First-principles data

GAM run on SnLi₂F₆ (space group P321) finished: calculated smallest direct gap = 5.710 eV
HSE run on InAl5AsSb5 (space group P3m1) finished: calculated smallest direct gap = 0.541 eV
HSE run on CuSr₂Sb (space group Fm3̄m) finished: calculated smallest direct gap = 0.601 eV, hole mass (harmonic mean over directions) = 0.104 m_e
HSE run on ZnS (space group P63mc), +2.25% uniaxial strain along [1-100], other dimensions held finished: calculated smallest direct gap = 3.248 eV; vs lab value: unstrained ZnS (β, F-43m): band gap 3.6 eV (0 K)
evGW0@r2SCAN run on BiTiBaNaO₆ (space group F4̄3m), -1% isotropic strain within the (001) plane finished: calculated smallest direct gap = 2.973 eV
HSEsol run on AlTlAgCuS₄ (space group I4̄) finished: calculated smallest direct gap = 1.222 eV
evGW0@r2SCAN run on RuTiO₃ (space group R3c) finished: calculated smallest direct gap = 1.131 eV
r2SCAN+D3(BJ)-ATM run on Na₃AsS₄ (space group I4̄3m) finished: calculated smallest direct gap = 1.905 eV